First-principles data

pristine iridium (111) substrate, Mo atom (bonded to 6 F, and to Ir of the surface) of intact adsorbed MoF6, coverage 0.98 × 10¹⁴ cm⁻² / r2SCAN+rVV10 (remark: partly dissociated, with a bond stretched by over 18%) / smallest bonded Mo–F distance: 1.84 Å / longest Mo–F bond length: 2.17 Å / Mo(adsorbate)-Ir(surface) bond distance: 2.37 Å / height above the topmost non-hydrogen atom of the adsorbate-free surface: 2.5 Å